Simulation summary

Task: estimate the PBEsol on r²SCAN geometries result for Zn migration by the vacancy mechanism in ZrSi2 (Cmcm) (on Si's site, paired with a vacancy of Si, axes c < a < b) (remark: not checked against measurements; activation energies built on it missed their lab check).
Answer: activation energy for migration in the [001] direction 1.32 eV, upper-bound migration barrier for diffusion in the (010) plane 1.38 eV, upper-bound activation energy for migration in three dimensions 1.81 eV and peak energy of the highest impurity–vacancy exchange step, measured from the most strongly bound impurity–vacancy pair 1.32 eV

Task: estimate the binary-encounter-Bethe (BEB) theory on G0W0 levels//ωB97X-D3(BJ) result for gaseous InH2(NH3) (name: amminedihydridoindium) (remark: not checked against measurements).
Answer: total EI cross section (50 eV) 9.02 Å², total EI cross section (70 eV) 9.28 Å², total EI cross section (100 eV) 8.91 Å², total EI cross section (200 eV) 7.11 Å², total EI cross section (500 eV) 4.29 Å² and total EI cross section (1000 eV) 2.65 Å²